DFT results

V(C5H5)2F(s), molecular crystal in the P2/c structure, primitive cell of 4 formula units | rev-vdW-DF2 | mass density 1.588 g/cm^3 | lattice parameter along the unique axis 6.343 Å | lowest optical phonon frequency at Γ 19 cm⁻¹
NNb2 in #162, O bound to the N vacancy, lowest-energy N site, O coordinated to 6 Nb | r²SCAN | O vibrational energy ħω (lowest of three modes, frozen host lattice) 52 meV | O vibrational energy ħω (middle of three modes, frozen host lattice) 56 meV | energy of the highest of the three local vibrational modes of O in a frozen host lattice 56 meV
bare Mo(110) surface, band of the symmetric W-F stretch of F bonded to Mo and W (one mode per cell) at the reacting site before the step WF4* → WF3* + F* (earlier: WF6 dissociates at its bond to F, then the fragment gives F to the face), lateral cell size 1.1 nm² | r2SCAN+rVV10 (remark: such values missed their lab check in r2SCAN+rVV10) | harm. freq. 526 cm⁻¹
AlNi in #221, K solute, rich limits from the elemental reference phases or the onset of spontaneous vacancy formation, neglecting secondary compound phases | PBEsol on r2SCAN geometries (remark: the same calculation in r2SCAN missed its lab check) | equilibrium activation energy Q for diffusion via Al vacancies in the Ni-rich limit, measured from its lowest-energy site 2.46 eV | equilibrium E_a for Al-vacancy-assisted diffusion from the ground-state site, Al-rich 3.89 eV
Si2N2O in Cmc21, vanadium (V, which isn't a vacancy) on Si's site, charge -1, spin 1, about C1 symmetry, nucleus: Si with 1 O at 1.63 Å and 3 N at 1.67 to 1.74 Å, 3.0 Å from the atom with the most spin | HSE06 | net spin within the atom's Voronoi cell 0.008 electrons | spin-up minus spin-down s occupation in the atom's PAW sphere 0.002 electrons | site-projected net spin of p character (PAW sphere) 0.003 electrons | d-orbital spin population in the atom's PAW sphere 0.001 electrons
amorphous 2:3:1 indium-gallium-zinc oxide, In atom (bonded to 6 O; 3.97 Å from the defect) at an O vacancy with one H 3.4 Å away (charge -1; as H on metal; the missing O was bonded to 2 In, 1 Ga and 1 Zn; the metals nearest to the vacant site are In at 1.5 Å, In at 1.8 Å, In at 2.6 Å, In at 2.8 Å and Ga at 3.4 Å) | r²SCAN (remark: such values missed their lab check, which had only other elements; a learned potential made the glass; metals trap two of the electrons, and in HSE06 such forms are almost never as stable as charge +1) | C_Q(¹¹⁵In) 234 MHz | asymmetry parameter of the nuclear quadrupole interaction 0.80
amorphous SiCN:H dielectric whose H atomic fraction is 21% (represented by Si46N32C26H28), reaction Si-C + H2 → Si-H + H-C of one molecule with one Si-C bond, before reaction, with the molecule sitting by one 1.9 Å bond taken as typical, where the attacked silicon bonds to 3 N and 1 C and the departing carbon to 1 H and 3 Si, making angles of 87°, 123° and 136° with the bond | r2SCAN+rVV10 (remark: the glass is a bond-switching model) | distance of the departing carbon atom from the attacked silicon atom 1.90 Å | distance between the attacked Si and the attacking H of the molecule 4.87 Å | H(attacking)–H(transferred) distance 0.75 Å | distance between the leaving C and the transferred H 4.06 Å
breaking of the Si-N bond by OH⁻(aq) in SiN_x modeled as the cluster SiF3-NHSiH3, 1 extra explicit H2O, 1 M etchant, associative mechanism | LC-ωPBE-D3(BJ)/SMD//B3LYP-D4 (remark: this method missed its lab check; with so few waters the separated reactants lie too high, so the etchant seems too reactive) | free energy of the pre-reaction complex with respect to the isolated reactants at 25 °C -22.1 kJ/mol | Gibbs free energy of the first transition state (Si-O bond formation and 2 H transfers) relative to the separated reactants at 25 °C 21.6 kJ/mol | Gibbs free energy of the intermediate (adduct) relative to the separated reactants at 25 °C -104.2 kJ/mol | Gibbs free energy of TS2 (Si–N bond cleavage with 2 H transfers) relative to the separated reactants at 25 °C -33.5 kJ/mol | relative free energy of the product complex (PC) at 25 °C, with the sum of the isolated reactants set to zero -117.7 kJ/mol
amorphous SiO2 (low density), reaction Si-O + HCl → Si-Cl + H-O of one molecule with one Si-O bond, a single typical 1.63 Å bond between the attacked Si (bound to 4 O) and the leaving O (bound to 2 Si, bond angle 127°) | r2SCAN+rVV10 (remark: the glass is a bond-switching model; rough, as the saddle's unstable mode wasn't resolved) | ZPE correction to the barrier measured from the separated reactants (free gas and empty glass) 0.12 eV
c-Si, (S_Si + N_i) complex, charge 0, spin 1/2, about Cs symmetry, nucleus: Si with 1 S at 2.30 Å and 3 Si at 2.34 to 2.35 Å, 3.9 Å from the atom with the most spin | PBEsol on HSE06 geometries (remark: the cell is far too small for this state; the isotropic part lacks core polarization) | ²⁹Si a_iso -12.9 MHz | ²⁹Si anisotropic hyperfine parameter b (with A∥ = a + 2b) -5.15 MHz
amorphous 2:1:3 indium-gallium-zinc oxide, O atom (bonded to 1 In and 3 Zn; to 2 In and 2 Zn without the defect; 3.09 Å from the defect) at an O vacancy (charge 0; the missing O was bonded to 1 Ga and 3 Zn; nearest metals Ga at 1.6 Å, Zn at 1.7 Å, Zn at 1.9 Å, Zn at 2.4 Å and Zn at 3.4 Å) | r²SCAN (remark: such values missed their lab check; a learned potential made the glass) | ¹⁷O C_Q 2.17 MHz | asymmetry parameter of the nuclear quadrupole interaction 0.46
N2 interstitial in amorphous In-Ga oxide with a cation ratio of In:Ga = 1:5 | r²SCAN (remark: a learned potential made the glass; not checked against measurements; a lower hop is often missed; one hop doesn't show how mobile it is) | σ of the lowest single-hop migration energy E_m of N2 over void-adjacent sites (q = 0) 0.77 eV